Simulation summary

BiLiSr in P6₃/mmc by WC → mean electron mass 0.06 electron masses
WMgO₄ in Cmcm by TASK (remark: doubtful) → mean electron mass 5.83 electron masses
C₂SbO₃ in C2/m by r2SCAN+D3(BJ) (remark: doubtful) → mean electron mass 1.99 electron masses
BiNbO4 in C2/c by SCAN → mean electron mass 1.14 electron masses
tetragonal LiYO2 in I41/amd by HSEsol+SOC → mean electron mass 0.48 electron masses
GaTlO₂Cl₂ in C2/c by LDA → mean electron mass 0.26 electron masses
ZnMg₃STe₃ in Pmm2 by PBEsol → mean electron mass 0.18 electron masses
Al₃GaAsSb₃ in R3m by AM05 (remark: doubtful: the gap is so narrow that the bands may be inverted) → mean electron mass 0.05 electron masses
SnPdSeS₂ in C2/m by r2SCAN+rVV10 → mean electron mass 0.35 electron masses
Sn₃BaTe₄ in Cmmm by GLLB-SC (remark: doubtful) → mean electron mass 0.14 electron masses
ZnSb₂S in R3m by PBEsol+D3 (remark: doubtful: the gap is so narrow that the bands may be inverted) → mean electron mass 0.27 electron masses
MgGa2SeSTe2 in P1 by HSE06 → mean electron mass 0.22 electron masses
GaAu₂BS₄ in I4̄ by PBEsol → mean electron mass 0.12 electron masses
Zn₄SSeTe₂ in Cm by r2SCAN+SOC → mean electron mass 0.14 electron masses
LiZn2AlS4 in I-42m by TM → mean electron mass 0.25 electron masses
Ba₂CsO₆At in R3̄ by LAK → mean electron mass 0.76 electron masses
Zn₅PbS₄Te₂ in Cm by r2SCAN+rVV10 → mean electron mass 0.38 electron masses
MgBaTe₂ in Pnma by r2SCAN → mean electron mass 0.49 electron masses
Pd₂RbCs₃Te₄ in C2 by PBEsol (remark: doubtful) → mean electron mass 0.56 electron masses
BSiSbN4 in R3 by r2SCAN+rVV10 → mean electron mass 0.61 electron masses
Si₂SeS₃ in P2₁ by r2SCAN+D3(BJ) → mean electron mass 0.58 electron masses
Bi₂CdZn₃P₂N₈ in P1 by vdW-DF-cx → mean electron mass 0.48 electron masses
Cu2Ga2Te3Se in C2 by PBEsol (remark: doubtful: the gap is so narrow that the bands may be inverted) → mean electron mass 0.03 electron masses
HgCd₂SSe₂ in Cmc2₁ by r2SCAN → mean electron mass 0.07 electron masses